Computed values

When (cyclopentadienyl)indium adsorbed on a full inhibitor layer of aniline (bound by aniline + OH* → C6H6N* + H2O; 4.5 per nm²) on amorphous Al2O3 film surface with an areal OH density of 7.2/nm² (1.11 nm² supercell) is calculated with optB88-vdW//r2SCAN+rVV10 (remark: not checked against measurements; one patch of a glass that a learned potential made; the slab has a lower form), the molecular E_ads, negative for exothermic adsorption is -0.44 eV.
When the reaction Ru(EtCp)(dmpd) → C14H19Ru* + H* (by C-H scission; Ru(EtCp)(dmpd) = (2,4-dimethylpentadienyl)(ethylcyclopentadienyl)ruthenium) at a full inhibitor layer of acetylacetone (enol) (bound by Hacac → C5H7O2* + ½ H2; 2.7 per nm²) on bare Cu(111) (1.48 nm² cell) is calculated with rev-vdW-DF2//r2SCAN+rVV10 (remark: not checked against measurements; an unconfirmed saddle; the inhibitors move aside, over an unknown barrier), the transition-state energy relative to the separated reactants is 1.84 eV, the surface reaction barrier starting from the adsorbed state is 2.41 eV and the ΔETS, inhibited minus uninhibited surface, each at its best site is 1.51 eV.
When the reaction [C4H9S]* + WF6 → F* + [C4H9S]WF5* at a full inhibitor layer of butanethiol (bound by BuSH → C4H9S* + ½ H2; 6.1 per nm²), less one molecule per cell, on clean W(110) (1.48 nm² supercell) is calculated with optB88-vdW//r2SCAN+rVV10 (remark: not checked against measurements; the reference layer relaxed to a lower form), the E(adsorbed products) − E(separated reactants) is -1.39 eV and the ΔE_rxn (separated reactants → separated products) is 2.48 eV.
When the reaction CoCp2 → C10H9Co* + H* (by C-H scission; CoCp2 = bis(cyclopentadienyl)cobalt) at a full inhibitor layer of aniline (bound by aniline → C6H6N* + ½ H2; 1.9 per nm²) on clean Ru(0001) (1.57 nm² slab cell, gas phase at 10 Pa) is calculated with transition-state theory on optB88-vdW//r2SCAN+rVV10 (remark: not checked against measurements; with estimated vibrations), the activation energy of the reaction from the adsorbed state, from the local Arrhenius slope at 250 °C is 0.23 eV, the log k (base 10, k in s⁻¹) for the surface reaction from the adsorbed state at 250 °C is 9.6, the log10(k_−1/s⁻¹) for the reverse step at 250 °C is 6.5 and the log10 of the reactive sticking probability at 250 °C is 0.0.
We ran r2SCAN+rVV10 on Mo(CO)6 adsorbed on a full inhibitor layer of benzenethiol (bound by PhSH → C6H5S* + ½ H2; 2.0 per nm²), less one molecule per cell, on clean Mo(110) (1.54 nm² supercell) (remark: not checked against measurements; the adsorbed molecule has taken so much charge that it has all but reacted) and found that its molecular E_ads, negative for exothermic adsorption is -5.26 eV.
We ran transition-state theory on HSE06-D3(BJ)//r2SCAN+rVV10 on the reaction O-H* + HfCp(OMe)3 → O-Hf(OMe)3* + CpH (HfCp(OMe)3 = (cyclopentadienyl)trimethoxohafnium) at a full inhibitor layer of butanethiol (bound by BuSH + OH* → C4H9S* + H2O; 3.3 per nm²), less one molecule per cell, on amorphous HfO2 film surface with an areal OH density of 6.7/nm² (1.19 nm² slab cell, gas phase at 10 Pa) (remark: not checked against measurements; one patch of a glass that a learned potential made; with estimated vibrations) and found that its common logarithm of the net per-site reaction rate in s⁻¹ at 150 °C, competition from other reactions ignored is -5.6, its common logarithm of the net per-site reaction rate in s⁻¹ at 250 °C, competition from other reactions ignored is -5.5 and its common logarithm of the net per-site reaction rate in s⁻¹ at 350 °C, competition from other reactions ignored is -5.7.
When the reaction O-H* + Mo(MeCp)(CO)2(NO) → O-Mo(CO)2(NO)* + MeCpH (Mo(MeCp)(CO)2(NO) = dicarbonyl(methylcyclopentadienyl)(nitrosyl)molybdenum) on amorphous Ta2O5 film surface with an areal OH density of 4.7/nm² (1.27 nm² slab cell, gas phase at 10 Pa) is calculated with transition-state theory on HSE06-D3(BJ)//r2SCAN+rVV10 (remark: r2SCAN+rVV10 missed its lab check on sticking probabilities; an upper limit; one patch of a glass that a learned potential made; the slab has a lower form), the common logarithm of the net per-site reaction rate in s⁻¹ at 150 °C, competition from other reactions ignored is -2.3, the common logarithm of the net per-site reaction rate in s⁻¹ at 250 °C, competition from other reactions ignored is -0.4, the common logarithm of the net per-site reaction rate in s⁻¹ at 350 °C, competition from other reactions ignored is -0.6 and the common logarithm of the net per-site reaction rate in s⁻¹ at 450 °C, competition from other reactions ignored is -0.8.
We ran transition-state theory on r2SCAN+rVV10 on the reaction Hf(MeCp)2Me2 → Hf(MeCp)Me2* + MeCp* (Hf(MeCp)2Me2 = dimethylbis(methylcyclopentadienyl)hafnium) on clean (100) surface of TiN (1.78 nm² slab cell, gas phase at 10 Pa) (remark: this method missed its lab check on sticking probabilities; the product can fall back, so it assumes a further step that takes 1 s; with estimated vibrations) and found that its common logarithm of the net per-site reaction rate in s⁻¹ at 150 °C, competition from other reactions ignored is -5.2, its common logarithm of the net per-site reaction rate in s⁻¹ at 250 °C, competition from other reactions ignored is -6.7, its common logarithm of the net per-site reaction rate in s⁻¹ at 350 °C, competition from other reactions ignored is -8.1 and its common logarithm of the net per-site reaction rate in s⁻¹ at 450 °C, competition from other reactions ignored is -9.1.
We ran transition-state theory on HSE06-D3(BJ)//r2SCAN+rVV10 on the reaction O-H* + SiH(NMe2)3 → O-SiH(NMe2)2* + HNMe2 (SiH(NMe2)3 = tris(dimethylamino)silane) at a full inhibitor layer of (dimethylamino)trimethylsilane (bound by SiMe3(NMe2) + H* → SiC3H9* + C2H7N; 0.7 per nm²) on methylated amorphous SiO2 (a model of SiOCH), with 2.8 Si-CH3 and 1.4 OH per nm² (1.45 nm² cell, gas at 10 Pa) (remark: not checked against measurements; one patch of a glass that a learned potential made; the slab may have a lower form; with estimated vibrations) and found that its common logarithm of the net per-site reaction rate in s⁻¹ at 150 °C, competition from other reactions ignored is -20.6, its common logarithm of the net per-site reaction rate in s⁻¹ at 250 °C, competition from other reactions ignored is -17.3 and its common logarithm of the net per-site reaction rate in s⁻¹ at 350 °C, competition from other reactions ignored is -15.0.
We ran rev-vdW-DF2//r2SCAN+rVV10 on the reaction N-H* + APTES → N-Si(OEt)2(C3H8N)* + EtOH (APTES = (3-aminopropyl)triethoxysilane) on amorphous Si3N4 with surface densities of 4.3 NH2 and 4.3 NH per nm² (1.16 nm² supercell) (remark: r2SCAN+rVV10 missed its lab check on barriers; a higher saddle may lie on the way; an unconfirmed saddle; its edge-sharing tetrahedra may be unusually reactive; one patch of a glass that a learned potential made; the slab has a lower form) and found that its transition-state energy relative to the separated reactants is 0.24 eV.
We ran transition-state theory on rev-vdW-DF2//r2SCAN+rVV10 (no better than guessing on published processes) on the initial uptake of bis(cyclopentadienyl)ruthenium with no inhibitor on bare WC(0001), ending in W versus amorphous SiO2 with 4.1 OH per nm² (precursor at 10 Pa) (remark: this method missed its lab check on sticking probabilities; first steps on ideal surfaces, not a film's selectivity; one patch of a glass that a learned potential made; the slab has a lower form; this approach missed its lab check on selectivity; uptake on WC(0001) may be too high) and found that its log10 of the uptake rate ratio, WC(0001) versus SiO2, 150 °C is 18.1, its log10 of the uptake rate ratio, WC(0001) versus SiO2, 250 °C is 14.6 and its log10 of the uptake rate ratio, WC(0001) versus SiO2, 350 °C is 12.2.
We ran rev-vdW-DF2//r2SCAN+rVV10 on the reaction Ru(dmbd)(CO)3 → Ru(dmbd)(CO)2* + CO* (Ru(dmbd)(CO)3 = tricarbonyl(2,3-dimethylbutadiene)ruthenium) on bare cubic TaN(100), distorted (1.54 nm² supercell) (remark: not checked against measurements; a structure isn't fully relaxed; its electronic state is in doubt; the ideal slab's distortion is peculiar to this cell) and found that its reaction energy before product desorption, relative to the separated reactants, with the surface annealed is -2.47 eV.
When the reaction Ru(EtCp)* + H2 → RuH(EtCp)* + H* (with that H on an atom that held the fragment) on amorphous MoO3 with 4.1 OH per nm² (a model of molybdenum's native oxide), carrying the product of O-H* + Ru(EtCp)2 → O-Ru(EtCp)* + EtCpH (1.46 nm² supercell) is calculated with optB88-vdW//r2SCAN+rVV10 (remark: not checked against measurements; from a constrained structure, not a true saddle; one patch of a glass that a learned potential made; the reference surface relaxed to a lower form), the surface reaction barrier starting from the adsorbed state is 0.81 eV and the transition-state energy relative to the separated reactants is 0.67 eV.
We ran optB88-vdW//r2SCAN+rVV10 on the reaction HfCl4 → HfCl3* + Cl* at a full inhibitor layer of aniline (bound by aniline → C6H6N* + ½ H2; 3.4 per nm²), less one molecule per cell, on bare WC(0001) with W termination (0.88 nm² supercell) (remark: not checked against measurements; from a constrained structure, not a true saddle; the layer has a lower form) and found that its transition-state energy relative to the separated reactants is -2.13 eV.
When MoF6 adsorbed on GaN(0001) fully covered by OH and H2O in a 3:1 ratio, one per top Ga site (1.05 nm² slab cell, gas phase at 10 Pa) is calculated with transition-state theory on rev-vdW-DF2//r2SCAN+rVV10 (remark: not checked against measurements; includes a surface proton's move; the polar slab has an unscreened field; the slab has a lower form), the log10 of the equilibrium fractional coverage by the intact molecule at 250 °C, ignoring reactions is -2.4.
When the reaction Ru(chd)(C6H5)* + H2 → Ru(C6H5)(H2)* + chd (with the co-reactant's H-H bond parted) on Cu2O(100) with 5.6 bridging OH per nm² (a model of copper's native oxide), carrying the product of Ru(C6H6)(chd) → C12H13Ru* + H* (by C-H scission, and then H2O leaves to the gas, taking the surface's OH with it) (1.43 nm² slab cell, gas phase at 10 Pa) is calculated with transition-state theory on rev-vdW-DF2//r2SCAN+rVV10 (remark: not checked against measurements; a higher saddle may lie on the way; a lower path may exist; an unconfirmed saddle; the precursor's own reaction is doubtful; the saddle may be that of another motion; with estimated vibrations), the activation energy of the reaction from the adsorbed state, from the local Arrhenius slope at 250 °C is 1.28 eV, the log k (base 10, k in s⁻¹) for the surface reaction from the adsorbed state at 250 °C is -0.2, the log10(k_−1/s⁻¹) for the reverse step at 250 °C is 6.8 and the log10 of the reactive sticking probability at 250 °C is -13.3.
When tricarbonyl(trimethylenemethane)ruthenium adsorbed on Si(100)-(2×1), with one OH and one H on each dimer, and every OH on the same side of the row (1.18 nm² cell) is calculated with transition-state theory on r2SCAN+rVV10 (remark: not checked against measurements), the Arrhenius Ea for molecular desorption at 250 °C is 0.45 eV, the log10 of the prefactor of molecular desorption in s⁻¹ at 250 °C is 17.3, the log10 of the rate coefficient for molecular desorption in s⁻¹ at 150 °C is 12.0 and the log10 of the rate coefficient for molecular desorption in s⁻¹ at 250 °C is 13.0.